Crystal & Space group & Theory & Mean atomic volume at T = 300 K from the PBEsol functional with lattice vibrations [Å³/atom] \\
\hline
Au₂TiAl & Fm3̄m & PBEsol, at 300 K with vibrations & 16.43 \\
AsTe & Fm3̄m & PBEsol, at 300 K with vibrations & 25.43 \\
δ′-LiAl₃ & - & PBEsol, at 300 K with vibrations & 16.35 \\
CaCeHg2 & Fm-3m & PBEsol, at 300 K with vibrations & 26.45 \\